{"compound": "K₂Cu(SeO₄)₂·6H₂O", "space_group": "P2₁/c", "method": "r2SCAN meta-GGA", "site moments (Cu) [μB]": 0.75}
{"compound": "Ra₂CaSeO₆", "space_group": "Fm3̄m", "method": "r2SCAN meta-GGA", "energy above hull [meV/atom]": 0.0, "cohesive energy [eV/atom]": 4.75, "density [g/cm³]": 7.67, "formation energy with spin-orbit coupling [eV/atom]": -2.284}
{"compound": "CsCaSmCl₆", "space_group": "P3̄1c", "method": "r2SCAN+rVV10", "nearest neighbours (Sm–Cl) [Å]": 2.70, "nearest neighbours (Ca–Cl) [Å]": 2.73, "nearest neighbours (Cs–Cl) [Å]": 3.44}
{"compound": "NpMoO4(OH)2", "space_group": "P-1", "method": "r2SCAN+U", "electrons per atom (filled shells, O 2p)": 4.7, "band centre from the valence band top (filled shells, O 2p) [eV]": -3.30, "electrons per atom (filled shells, H 1s)": 0.3, "band centre from the valence band top (filled shells, H 1s) [eV]": -6.61}
{"compound": "Sr₆Sb₂O₁₁", "space_group": "P1", "method": "r2SCAN meta-GGA", "electrons per atom (filled shells, Sb 5s)": 0.7, "band centre from the valence band top (filled shells, Sb 5s) [eV]": -7.06, "electrons per atom (filled shells, Sb 5p)": 1.1, "band centre from the valence band top (filled shells, Sb 5p) [eV]": -3.81, "electrons per atom (filled shells, O 2p)": 5.2, "band centre from the valence band top (filled shells, O 2p) [eV]": -1.65}
{"compound": "Ta₄NiP", "space_group": "P4/mcc", "method": "r2SCAN meta-GGA", "colour CIELAB (L*)": 80, "colour CIELAB (a*)": 1, "colour CIELAB (b*)": 0.00, "colour CIELAB (C*)": 1}
{"compound": "Sr₂Pt₄SnBi₃", "space_group": "P4̄m2", "system": "119Sn Mössbauer spectrum", "method": "r2SCAN+rVV10", "isomer shift against CaSnO3 or SnO2 (Sn) [mm/s]": 1.87, "quadrupole splitting (Sn) [mm/s]": 0.71, "field gradient Vzz (Sn) [×10²¹ V/m²]": -8.51, "field gradient's asymmetry (Sn)": 0.00}
{"compound": "Sr2YbSbO6", "space_group": "P21/c", "method": "r2SCAN meta-GGA", "effective density of valence states at 300 K [per cm³]": 1.4e+20, "distance to the next valence band of its spin [eV]": 0.00, "distance to the valence top of the other spin [eV]": 0.45}